1. ordered Zr0.5Ti1.5N (space group Amm2, No. 38), neutral Ti_Zr, 24-site supercell: r2SCAN mean outward shift of the defect site's first shell of neighbours -0.079 Å, largest shift of a host atom 0.099 Å
2. K2AlH5 (space group P4/mmm), neutral H vacancy (1-fold site), 32-atom cell: HSE06 mean outward shift of the defect site's first shell of neighbours 0.009 Å, largest shift of a host atom 0.052 Å
3. Mo1 Ta1 (space group P4mm, No. 99), neutral V_Ta (next to 8 Mo), 24-site supercell: r2SCAN mean outward shift of the defect site's first shell of neighbours -0.023 Å, largest shift of a host atom 0.033 Å
4. Ag3 Si1 Te4 (space group Pmn21, No. 31), neutral V_Si, 32-site supercell: PBEsol mean outward shift of the defect site's first shell of neighbours -0.444 Å, largest shift of a host atom 0.799 Å